Computed values

Formula & Symmetry & System & Functional & net magnetic moment μ [Bohr magnetons per atom] \\
\hline
BaCuCoF6 & C2 & - & HSE & 0.44 \\
PrRuGe(100) surface & P4/nmm & 4.2 Å slab & PBEsol+SOC & 0.57 \\
Pt6Ni2Al & C2/m & - & N12 & 0.10 \\
TaCoAl2(110) surface & P4/mmm & 6.0 Å slab & HSE & 0.46 \\